Computed values

We ran PBE0-D3(BJ) on the gas-phase reaction Hf(MeCp)(OtBu)3 → Hf(MeCp)(OtBu)2 + OtBu (remark: not checked against measurements) and found that its bond dissociation enthalpy at 298 K is 459.5 kJ/mol and its reaction entropy change at 298 K, 1 bar is 202 J/(mol K). When the gas-phase reaction Zr(CF3)(NMe2)3 → Zr(CF3)(NMe2)2 + NMe2 is calculated with CCSD(T)//PBE0-D3(BJ) (remark: not checked against measurements; a species has a lower, rearranged form), the bond dissociation enthalpy at 298 K is 391.2 kJ/mol. We ran PBE0-D3(BJ) on the gas-phase reaction Ir(Me-amd)3 → Ir(Me-amd)2 + Me-amd (Me-amd: N,N'-dimethylacetamidinato) (remark: not checked against measurements) and found that its bond dissociation enthalpy at 298 K is 264.0 kJ/mol and its reaction entropy change at 298 K, 1 bar is 197 J/(mol K). When the gas-phase reaction Ca(acac)2 → Ca(acac) + acac (acac: acetylacetonato) is calculated with ωB97M(2)//PBE0-D3(BJ) (remark: not checked against measurements), the bond dissociation enthalpy at 298 K is 507.4 kJ/mol. When the gas-phase reaction Mo(CO)5(CNMe) → Mo(CO)4(CNMe) + CO (CNMe: methyl isocyanide) is calculated with ωB97M(2)//PBE0-D3(BJ) (remark: this method missed its lab check), the bond dissociation enthalpy at 298 K is 165.8 kJ/mol. We ran ωB97M-V//PBE0-D3(BJ) on the gas-phase reaction SeHMe → SeH + Me and found that its bond dissociation enthalpy at 298 K is 261.2 kJ/mol, its reaction Gibbs energy, ΔrG, at T = 298 K and p = 1 bar is 222 kJ/mol, its reaction Gibbs energy, ΔrG, at T = 500 K and p = 1 bar is 195 kJ/mol and its reaction Gibbs energy, ΔrG, at T = 700 K and p = 1 bar is 167 kJ/mol. We ran ωB97M(2)//PBE0-D3(BJ) on the gas-phase reaction Ge(NMe2)(OiPr)3 → Ge(OiPr)3 + NMe2 (remark: not checked against measurements) and found that its bond dissociation enthalpy at 298 K is 328.9 kJ/mol. We ran CCSD(T)//PBE0-D3(BJ) on the gas-phase reaction ZnCl2(NCMe) → ZnCl2 + MeCN (NCMe: acetonitrile) (remark: not checked against measurements) and found that its bond dissociation enthalpy at 298 K is 61.9 kJ/mol. When the gas-phase reaction ScCl3(thf) → ScCl3 + THF (thf: tetrahydrofuran) is calculated with ωB97M-V//PBE0-D3(BJ) (remark: not checked against measurements), the bond dissociation enthalpy at 298 K is 160.0 kJ/mol, the reaction Gibbs energy, ΔrG, at T = 298 K and p = 1 bar is 114 kJ/mol, the reaction Gibbs energy, ΔrG, at T = 500 K and p = 1 bar is 81 kJ/mol and the reaction Gibbs energy, ΔrG, at T = 700 K and p = 1 bar is 49 kJ/mol. We ran ωB97M(2)//PBE0-D3(BJ) on the gas-phase reaction WOF4(PMe3) → WOF4 + PMe3 (remark: this method missed its lab check) and found that its bond dissociation enthalpy at 298 K is 97.4 kJ/mol. When the gas-phase reaction TiF(NMe2)3 → Ti(NMe2)3 + F is calculated with PBE0-D3(BJ), the bond dissociation enthalpy at 298 K is 600.5 kJ/mol and the reaction entropy change at 298 K, 1 bar is 139 J/(mol K). When the gas-phase reaction RuCl → Ru + Cl is calculated with ωB97M-V//PBE0-D3(BJ) (remark: not checked against measurements; unsure, as CCSD(T) disagrees; spin-orbit coupling is treated only roughly), the bond dissociation enthalpy at 298 K is 370.2 kJ/mol, the reaction Gibbs energy, ΔrG, at T = 298 K and p = 1 bar is 340 kJ/mol, the reaction Gibbs energy, ΔrG, at T = 500 K and p = 1 bar is 320 kJ/mol and the reaction Gibbs energy, ΔrG, at T = 700 K and p = 1 bar is 299 kJ/mol.